First-principles data

| crystal | symmetry | system | functional | remark | substitution energy E_sub [eV] |
|---|---|---|---|---|---|
| trigonal In2Cu2AgNi | P3m1 | Pd atom occupying an Ag lattice site (PdAg), substituted fraction x = 1/6 | DFT-r2SCAN | - | -0.83 |
| tetragonal NaRbS | P4/nmm | Cd atom occupying a Na lattice site (CdNa), substituted fraction x = 1/8 | PET-OMat-S (machine-learned potential) | - | 1.71 |
| tetragonal ZnHgCd2Te4 | P-42m | Mn atom occupying a Zn lattice site (MnZn), substituted fraction x = 1/4 | DFT (LDA) | doubtful: it includes the strain energy of another functional's geometry | 1.30 |
| monoclinic AlIn2ScN4 | P2/m | As atom occupying a N lattice site (AsN) (next to 2 Al, 3 In and 1 Sc), substituted fraction x = 1/16 | MS0 | doubtful: it includes the strain energy of another functional's geometry | 2.94 |
| monoclinic Sn2Pb4S5Se | Pm | Br atom occupying a S lattice site (BrS) (site 1 of 5), substituted fraction x = 1/20 | DFT-HSE06 | doubtful: it includes the strain energy of another functional's geometry | 0.44 |
| monoclinic AlWO4 | C2/m | As atom occupying an O lattice site (AsO) (site 3 of 3), substituted fraction x = 1/24 | DFT-HSE06 | - | 9.75 |
| cubic RhLaBa2O6 | Fm-3m | Cl atom occupying an O lattice site (ClO), substituted fraction x = 1/18 | DFT-r2SCAN | - | 0.76 |
| La3RuTe2 | I4/mmm | Ba substituting for La (6-fold site), 1 in 15 | DFT-PBEsol | - | 0.38 |
| trigonal Yb2CN2O2 | P-3m1 | S atom occupying a N lattice site (SN), substituted fraction x = 1/8 | r²SCAN-L | doubtful: it includes the strain energy of another functional's geometry | 4.25 |
| cubic InCuNi4 | F-43m | Ag atom occupying a Ni lattice site (AgNi), substituted fraction x = 1/16 | MACE-MPA-0 (machine-learned potential) | not the ground state | 0.97 |
| FePt2Zn | P4/mmm | Au substituting for Fe, 1 in 8 | SevenNet-0 (machine-learned potential) | - | -0.34 |
| hexagonal BiHf4AsP2 | P-6m2 | Ta atom occupying a Hf lattice site (TaHf) (3-fold site), substituted fraction x = 1/16 | DFT (LDA) | doubtful: it includes the strain energy of another functional's geometry | 1.24 |
| HfZr3Bi4 | Pmmn | As substituting for Bi (site 1 of 3), 1 in 16 | DFT-r2SCAN | - | -1.43 |
| In3Al2P5 | C2/m | Cd substituting for Al, 1 in 6 | DFT-r2SCAN | - | 0.97 |
| tetragonal ZrBaO3 | I4/mcm | Co atom occupying a Zr lattice site (CoZr), substituted fraction x = 1/6 | BEEF-vdW | doubtful: it includes the strain energy of another functional's geometry | 8.99 |
| Sr2Ir4InSb3 | C222 | Ge substituting for Sb (4-fold site), 1 in 9 | DFT-HSE06 | - | 0.38 |
| orthorhombic Ta3B4 | Immm | Nb atom occupying a Ta lattice site (NbTa) (12-fold site), substituted fraction x = 1/15 | MACE-MPA-0 (machine-learned potential) | - | -0.11 |
| monoclinic HgSn2Pb3Te6 | Pm | Sb atom occupying a Te lattice site (SbTe) (next to 5 Pb and 1 Sn), substituted fraction x = 1/12 | r²SCAN+SOC | doubtful: it includes the strain energy of another functional's geometry | 1.01 |
| tetragonal WTa | P4/nmm | Nb atom occupying a Ta lattice site (NbTa), substituted fraction x = 1/16 | DFT-r2SCAN | - | 0.07 |
| monoclinic NbTe4 | C2/c | Ba atom occupying a Nb lattice site (BaNb), substituted fraction x = 1/6 | AM05 | doubtful: it includes the strain energy of another functional's geometry | -0.21 |
| tetragonal Nb5Te4 | I4/m | Ni atom occupying a Nb lattice site (NiNb) (7-fold site), substituted fraction x = 1/15 | DFT-PBEsol | - | 0.30 |
| Zr2AgS4 | I41/amd | Ta substituting for Zr, 1 in 8 | PET-MAD-S 1.6 (machine-learned potential) | - | 2.26 |
| Zr5Ge3 | Fmmm | Ga substituting for Ge (9-fold site), 1 in 12 | DFT-PBEsol | - | 0.76 |
| Zr3Zn4Se | I4/mcm | P substituting for Se, 1 in 4 | SevenNet-l3i5 (machine-learned potential) | - | -0.36 |